At the rev-vdW-DF2 level, AlHF adsorbed on the Mo(110) surface (remark: some starts fell apart, so it may be short-lived) shows a closest Al(ads)–Mo(surf) contact of 2.59 angstrom, a closest H(ads)–Mo(surf) contact of 1.81 angstrom, an Al–F bond length in the adsorbate of 1.66 angstrom and an Al–H bond length in the adsorbate of 1.89 angstrom.